monoclinic Ca2LaTaO6 in Pc by DFT-r2SCAN → E_f -3.46 eV atom⁻¹
Ba2La2O5 in Pnma by DFT-r2SCAN → E_f -3.21 eV atom⁻¹
NaClO4·2H2O in P-1 by r²SCAN+rVV10 → E_f -0.88 eV atom⁻¹
cubic Sc31VAg32 in Im-3m by DFT-r2SCAN → E_f -0.25 eV atom⁻¹